First-principles data

OH-terminated amorphous InGaZnO4 (6.9 OH nm⁻²), surface Ga atom (bonded to 3 O, and to O of the adsorbate; 1.5 Å below the adsorbate-free surface's top heavy atom) beside the adsorbed product of the step O-Ta(NtBu)(NEt2)2* + H2O → O-Ta(NtBu)(NEt2)(OH)* + HNEt2 (earlier: Ta(NtBu)(NEt2)3 binds at O-H and loses NEt2 as HNEt2), θ = 0.86 nm⁻² / r2SCAN+rVV10 (remark: one small patch, and a learned potential made the glass; the surface is metastable, as it has a lower form; the product may have lower forms) / shortest bond length Ga-O 1.81 Å / longest bond length Ga-O 1.87 Å / bond length Ga-O (to the adsorbate) 1.93 Å
beta-Ga2O3 (010) (clean surface), surface Ga atom (bonded to 3 O, and to 2 F of the adsorbate; 0.1 Å above the adsorbate-free surface's top heavy atom) beside reacted MoF6 (split into F4Mo (on Ga and O) and 2 × F (on Ga)), θ = 0.73 nm⁻² / r2SCAN+rVV10 (remark: the surface is metastable, as it has a lower form; other products may be lower) / shortest bond length Ga-O 1.79 Å / longest bond length Ga-O 2.26 Å / shortest bond length Ga-F (to the adsorbate) 1.87 Å / longest bond length Ga-F (to the adsorbate) 1.91 Å